DFT results

Heusler AlZrPd2 in Fm-3m, No. 225, r2SCAN structure / PBEsol + Boltzmann transport with a constant mean free path (remark: the same calculation in r2SCAN missed its lab check; the lattice has imaginary phonons at 295 K in one or more functionals) / Hall carrier concentration nH at 295 K (from the magnitude of the mean RH) 61.8 ×10²² cm⁻³ / μ_Hall/ℓ (T = 295 K, MFP ℓ in nm) 0.0917 cm²/Vs
reaction Rh(EtCp)(CO)2* + H* → Rh(CO)2* + EtCpH* on Rh(111), EtCpH: 1-ethylcyclopentadiene / rev-vdW-DF2 (remark: this method puts whole depositions too far uphill) / reaction energy relative to isolated adsorbed species, without coadsorbate interactions -0.13 eV
dissociative electron capture by gaseous PH2(OH) to form the PH2⁻ anion and neutral OH / PBE0-D3(BJ)//ωB97X-D3(BJ) (remark: not checked against measurements) / reaction threshold energy from thermochemistry at 0 K 2.50 eV
the gas-phase dissociative electron attachment e⁻ + GaHCl2 → GaCl2⁻ + H / CCSD(T)//ωB97X-D3(BJ) (remark: not checked against measurements) / reaction threshold energy from thermochemistry at 0 K 0.23 eV
TiC (titanium(IV) carbide) in Fm-3m, No. 225, Ag substitutional on Ti (Ag_Ti), rich limits set by the pure elements or spontaneous vacancies, ignoring other compounds / PBEsol on r2SCAN geometries (remark: not checked against measurements) / heat of solution of bulk silver at the Ti-rich limit 6.23 eV / heat of solution of bulk silver at the C-rich limit 5.56 eV
α-aluminum(III) oxide in R-3c, No. 167, C–Zn complex (C_Al–Zn_Al), charge 0, C1 symmetry, local vibrational mode: the 3rd highest of 3, mostly of atoms other than the defect's C / RPBE at r2SCAN's lattice (remark: its lab check passed, but had no case like this) / harmonic vibrational wavenumber 1031 1/cm
adsorbate-free W (110) facet, Si atom (in Cl2HSi; bonded to H and 2 Cl, and to 4 W of the surface) of reacted SiHCl3 (split into Cl2HSi (on W) and Cl (on W)), coverage 0.88 per nm² / PBEsol ΔSCF on r2SCAN+rVV10 geometries (remark: its lab check passed, but had no case like this; other products may be lower) / Si 2p3/2 XPS peak position on a Fermi-referenced binding-energy scale calibrated with one measured line 100.61 eV
wurtzite AlN in P63mc, interstitial Au, with the pure elements as reservoirs / rev-vdW-DF2 with HSE06 band edges (remark: a lower state may be missing; not checked against measurements) / defect formation energy with EF halfway between the VBM and CBM 8.37 eV / thermodynamically stable charge state at EF = E_VBM + Eg/2 1 e
Ru in P63/mmc, Mo on Ru's site at the I2 stacking fault on (0001) / PBEsol on r2SCAN geometries (remark: not checked against measurements) / ΔE_seg (site adjacent to the fault plane, nearest position, negative = segregation favored) -0.047 eV
fluorinated silicate glass (SiOF) containing 7 at.% F (Si36F8O68 cell), reaction Si-F + NH3 → Si-NH2 + HF of one molecule with one Si-F bond, at one 1.58 Å bond picked as typical, with the attacked Si bonded to F at 1.58, O at 1.60, O at 1.61 and O at 1.61 Å, and the leaving F to 1 Si / PBE0-D3(BJ) on r2SCAN+rVV10 geometries (remark: not checked against measurements; the glass is a bond-switching model) / pre-reaction complex (PRC) formation energy from the free gas molecule and the empty glass host -0.32 eV
amorphous In-Ga-Zn oxide (In:Ga:Zn = 2:1:2), O atom (neighbours Ga at 1.86 Å (which has 5 O), Zn at 1.96 Å (4 O), In at 2.02 Å (5 O); 2.5 Å from the defect) at interstitial H (charge -1; as H on metal; nearest metals Zn at 1.7 Å, Zn at 1.7 Å, In at 2.7 Å, In at 3.2 Å and Zn at 3.4 Å) / LAK on r2SCAN geometries (remark: such values missed their lab check; a learned potential made the glass; usually not the lowest form at this charge) / C_Q(¹⁷O) 3.31 MHz / quadrupole asymmetry parameter η 0.21
amorphous multicomponent oxide with In, Ga and Zn cations in a mole ratio of 1:1:2, Ga atom (bonded to 4 O; 3.00 Å from the defect) at interstitial H (charge -1; as a hydroxyl; nearest metals Zn at 2.4 Å, Ga at 2.6 Å, Ga at 2.7 Å, Zn at 3.0 Å and Ga at 3.0 Å) / LAK on r2SCAN geometries (remark: such values missed their lab check; a learned potential made the glass; metals trap two of the electrons, and in HSE06 such forms are almost never as stable as charge +1) / nuclear quadrupole coupling constant C_Q of ⁷¹Ga -28.6 MHz
wurtzite ZnO alloyed with Na and Al at 16.7% and 16.7% of the cation sites, respectively, stress-free, one quasi-random Zn32Na8Al8O48 cell, single domain / r²SCAN (remark: not checked against measurements) / elastic constant C11 173 GPa / elastic constant C12 99 GPa / elastic constant C13 86 GPa / elastic constant C33 162 GPa / elastic constant C44 37 GPa
gas-phase reaction TiCpH(NMe2)2 → TiCp(NMe2) + HNMe2 / CCSD(T)//PBE0-D3(BJ) (remark: not checked against measurements) / ΔrH(298 K) 224.7 kJ/mol
slab of Si(111) whose top-layer atoms are each capped with one H, etch step (*Si)GeH2(OH) + H2O(g) → *SiH + GeH2(OH)2(g) (H2O breaking the last Ge-Si back bond), 1.15 nm² cell / r2SCAN+rVV10 (remark: its k-points omit Γ, so the gap may be too wide; the reference surface relaxed to a lower form) / highest occupied orbital energy of the initial slab on the absolute vacuum scale -5.31 eV / LUMO level of the slab before the etch step (E_vac = 0) -3.88 eV / E_HOMO of the reacted slab (E_vac = 0, any gas product removed) -5.05 eV
vacuum-separated Hf0.5Zr0.5O2 (001) slab containing 4 cation planes and constructed from the tetragonal structure (space group P42/nmc), indexed on a 3.6 × 3.6 × 5.2 Å cell, Hf and Zr in alternate planes, bare / r2SCAN+rVV10 (remark: not checked against measurements; it may have no barrier to the lower form; only metastable) / surface energy σ (mean of both faces) 1.7 J m⁻² / energy with respect to the bulk monoclinic (P21/c) phase 767.4 meV per cation / E_rel with respect to the lowest minimum located for this film 22 meV per cation / magnitude of the vacuum potential step across the slab 0.00 eV
wurtzite-structure Al0.75Sc0.25N with 16.7% of its cation sites occupied by Y, (0001) film at -1% biaxial strain, one quasi-random Al28Sc12Y8N48 cell, lowest unconstrained path found for polarization reversal in 48 formula units / r2SCAN+rVV10 (remark: not checked against measurements) / switching barrier Eb 53.1 meV per formula unit
gaseous Mo(EtCp)2H2, name: bis(ethylcyclopentadienyl)dihydridomolybdenum / PBE0-D3(BJ)//ωB97X-D3(BJ) (remark: not checked against measurements; the ion is at best metastable) / adiabatic electron affinity Eea -0.57 eV / vertical detachment energy of the anion 0.67 eV
isolated Na⁰–Sn⁰ atom pair, lowest electronic state found, positive if the Sn end is positive / scalar-relativistic r2SCAN / dipole moment at a separation of 0.6 Å 2.00 D / dipole moment at a separation of 0.7 Å 1.00 D / dipole moment at a separation of 0.8 Å -2.80 D / dipole moment at a separation of 0.9 Å -3.58 D / dipole moment at a separation of 1 Å -3.44 D / dipole moment at a separation of 1.1 Å -0.76 D
CuAl2 (copper dialuminide) in I4/mcm, No. 140, Hf diffusing by the vacancy mechanism, on Al's site, paired with a vacancy of Al / optB86b-vdW on r2SCAN geometries (remark: not checked against measurements; activation energies built on it missed their lab check) / activation energy for migration within the (110) plane 1.58 eV / Em (3D), upper bound 2.76 eV / highest saddle-point energy for solute jumps, relative to the most stable solute–vacancy pair 1.57 eV
adsorbate-free Mo (110) facet, surface Mo atom (bonded to 10 Mo, and to Si of the adsorbate; 0.1 Å above the adsorbate-free surface's top heavy atom; one of 2 alike) beside reacted SiH2I2 (split into Si (on Mo), 2 × H (on Mo) and 2 × I (on Mo)), coverage 0.89 per nm² / r2SCAN+rVV10 (remark: other products may be lower) / smallest bond length d(Mo–Mo) 2.71 Å / longest Mo–Mo bond 3.22 Å / Mo–Si(ads) bond length 2.71 Å
p(2×2)-O/Ir(111) (0.25 ML, fcc hollow), N atom (in H4NSi3; bonded to 3 Si, and to Ir of the surface) of reacted trisilylamine (split into H4NSi3 (on Ir and O) and 5 × H (on Ir)), coverage 0.98 per nm² / r2SCAN ΔSCF on r2SCAN+rVV10 geometries (remark: not checked against measurements; other products may be lower) / shift in N 1s core ionisation energy (binding energy plus adsorbate-free surface work function) relative to nitrogen attached to 3 Si in SiH3(NSi2H6) gas -0.80 eV / nitrogen 1s chemical shift (initial-state part, relative to nitrogen bonded to 3 Si in SiH3(NSi2H6) vapour, after adding the work function of the surface without adsorbates) 2.19 eV / core-hole relaxation component of the nitrogen 1s binding energy shift relative to N bonded to 3 Si in an isolated SiH3(NSi2H6) molecule, vacuum-aligned by adding the work function of the adsorbate-free slab -2.99 eV
amorphous Ga2O3, Ga atom (neighbours O at 1.87, 1.89, 2.01 and 2.04 Å; H at 1.65 Å; nearest metal Ga at 2.79 Å; 1.65 Å from the defect) at an O vacancy holding one H (charge +1; as H on metal; the missing O was bonded to 3 Ga; nearest metals Ga at 1.8 Å, Ga at 2.0 Å, Ga at 2.9 Å, Ga at 3.0 Å and Ga at 3.4 Å) / LAK ΔSCF on r2SCAN geometries (remark: not checked against measurements; a learned potential made the glass; without the cell's charged background, about 0.2 eV higher per unit of positive charge) / Ga 2p core-level binding energy shift relative to the Ga average in the defect-free film 0.08 eV
bare C54-phase TiSi2(001), Pt atom (bonded to 4 C, and to 2 Si of the surface) of intact adsorbed Pt(MeCp)Me3, coverage 0.64 per nm² / r2SCAN on r2SCAN+rVV10 geometries (remark: the thin slab distorts; the surface is metastable, as it has a lower form; partly dissociated, with a bond stretched by over 18%; at best metastable, as a reacted form is lower) / ground-state q_Bader(Pt) -0.28 e / Bader atomic charge q(Pt) in the core-hole final state, hole charge counted -0.34 e / change in adsorbate Bader electron population from the ground state to the core-hole state (overestimates electron transfer) 0.96